Compound & Symmetry & Functional & Remark & me* [m₀] \\
\hline
Li3PSSe3 & Cm & HSE & doubtful & 1.01 \\
Ba2GeO2S2 & P21/m & N12 & - & 0.73 \\